Simulation summary

According to B2GP-PLYP-D3(BJ)//ωB97X-D3(BJ), dissociative electron capture by gaseous GeBrI to give GeI⁻ and atomic bromine (remark: not checked against measurements) has a thermochemical threshold E$_{th}$(0 K) of 1.92 eV. At the PBEsol ΔSCF on r²SCAN+rVV10 geometries level, a surface Hf atom (bonded to 5 O, and to O of the adsorbate; 1.5 Å below the adsorbate-free surface's top heavy atom) beside intact adsorbed butanal on surface-hydroxylated m-HfO$_{2}$(-111) (2.3 OH_t and 2.3 OH_br per nm²) (adsorbed at a surface density of 0.76 × 10¹⁴ per cm²) (remark: its lab check passed, but had no case like this; its calibration, in a metal, may not carry over; a bond of the surface opens; less sure for a transition metal in a compound) shows an E$_{B}$(Hf 4f7/2) (adsorbate-free surface E$_{vac}$ = 0, calibrated to one experimental line) of 20.83 eV. According to ωB97M-V//r²SCAN+rVV10, the reaction LaH* + F* + H2(g) → LaH2* + HF(g) at a top La atom (originally bonded to 9 F) on LaF3(0001) (1.33 nm² cell) (remark: not checked against measurements) has a reaction energy of ligand uptake of 2.38 eV. According to r²SCAN+rVV10, amorphous Al$_{2}$O$_{3}$ with OH (rearranged, 5.4 HCl adsorbed per nm²) (1.11 nm² surface cell) (remark: a rebuilt layer, which a real surface needn't reach; one patch of a glass that a learned potential made) has a mean Bader charge before modification of surface Al bonded to 1 Cl of the added atoms of 2.58 e, a Q$_{Bader}$ (mean, after modification) of surface Al bonded to 1 added Cl of 2.57 e, a d$_{bb}$(Al–O), mean over intact back bonds, before modification, surface Al bonded to 1 added Cl of 1.772 Å and an average backbond length to O after the modification for surface Al bound to 1 of the added Cl (intact backbonds only) of 1.806 Å. At the RPBE + transition-state theory with a kT/h prefactor level, a near-interfacial Si DB (back bonds to 2 O and 1 Si) in the SiO$_{2}$/Si$_{0.75}$Ge$_{0.25}$(110) structure with Si$_{0.75}$Ge$_{0.25}$ constrained in-plane to the Si lattice (1.4 Å into the amorphous SiO2 from interface 1, total charge 0, reaction: Si-H → H in one of that atom's back bonds) (remark: one path at one site in one model; the bonds that change differ from those named; a lower spin state wasn't relaxed; the same calculation in HSE06 missed its lab check) shows a common logarithm of the forward rate coefficient in s⁻¹, with zero-point correction, at 125 °C of -17.9, a common logarithm of the forward rate coefficient in s⁻¹, with zero-point correction, at 400 °C of -5.1, a log10(k$_{rev}$/s⁻¹) with zero-point energy correction at 125 °C of 2.0 and a log10(k$_{rev}$/s⁻¹) with zero-point energy correction at 400 °C of 6.7. According to transition-state theory on r²SCAN+rVV10, the reaction Zr(NMe2)4 → C8H23N4Zr* + H* (by C-H scission, on the surface's metal atoms; Zr(NMe2)4 = tetrakis(dimethylamido)zirconium) at a full inhibitor layer of acetic acid (bound by AcOH → C2H3O2* + ½ H2; 5.6 per nm²) on clean (100) surface of TiN (1.78 nm² periodic slab, gas held at 10 Pa) (remark: not checked against measurements; from a constrained structure, not a true saddle; its electronic state is in doubt; the final products' energy is unknown; with estimated vibrations) has a log10 of the net rate per site in s⁻¹ at 150 °C, ignoring competing reactions of -36.7, a log10 of the net rate per site in s⁻¹ at 250 °C, ignoring competing reactions of -31.1 and a log10 of the net rate per site in s⁻¹ at 350 °C, ignoring competing reactions of -27.3. According to rev-vdW-DF2 with HSE06 band edges, As at the O position in monoclinic ZrO$_{2}$ (P2$_{1}$/c, No. 14) (4e Wyckoff site, 3 Zr + 1 O neighbours, mean distance 2.21 Å, chemical potentials set to the elemental phases) (remark: not checked against measurements) has an energy of defect formation with the Fermi level at the gap centre of 7.56 eV and a most stable charge state with the Fermi level at midgap of 1 e. At the rev-vdW-DF2 level, the reaction HCl* → Cl* + H* on Co/Si-terminated CoSi(100) precovered with 8.5 Cl per nm² (surface cell area 1.17 nm²) (remark: this method missed its lab check on clean surfaces' barriers; the surface itself rearranges; it binds differently on the clean surface) shows a transition-state energy relative to that on the clean surface, both referenced to the gas phase of 0.96 eV. At the r²SCAN+rVV10 level, the band of the O-H stretch of OH bonded to Si (2 modes per cell) at the reacting site before the step O-H* + Hf(NEtMe)4 → O-Hf(NEtMe)3* + HNEtMe on amorphous SiO2 with 4.1 OH per nm² (1.5 nm² cell) (remark: such values missed their lab check in r2SCAN+rVV10; one small patch, and a learned potential made the glass) shows an intensity-weighted ⟨ν̃_harm⟩ of 3843 cm-1, an anharmonicity-corrected wavenumber (Morse model) of 3657 cm-1 and a harmonic wavenumber ν̃ of the deuterated analogue (D instead of H) of 2799 cm-1. According to CCSD(T)//ωB97X-D3(BJ), gaseous Sb(OH)2 (name: dihydroxoantimony) (remark: not checked against measurements) has a first vertical ionization energy of 7.84 eV, an ionization energy (adiabatic) of 7.38 eV, a vertical electron affinity of 0.81 eV, an EA (adiabatic) of 1.09 eV and a vertical detachment energy of the anion of 1.25 eV. At the r2SCAN level, Ge on Zr's site in Pb2ZrTiO6 (R3m) (remark: this charge state isn't settled) shows a shortest Ge–O bond length, q = -2 of 1.92 Å and a Ge off-site displacement, q = -2 of 0.29 Å. At the HSE06 ΔSCF on r²SCAN geometries level, a Ga atom (neighbours O at 1.84, 1.85, 1.89, 1.95 and 2.28 Å; nearest metal Ga at 2.90 Å; 2.37 Å from the defect) at interstitial H (charge +1; as a hydroxyl; nearest metals Ga at 2.4 Å, Zn at 2.5 Å, Zn at 2.5 Å, Ga at 2.7 Å and Ga at 2.8 Å) in amorphous oxide of Ga and Zn in the atomic ratio 2:1 (remark: not checked against measurements; a learned potential made the glass; without the cell's charged background, about 0.2 eV higher per unit of positive charge) shows a XPS chemical shift ΔE$_{b}$ of the Ga 2p level relative to its mean in the defect-free film of 0.70 eV.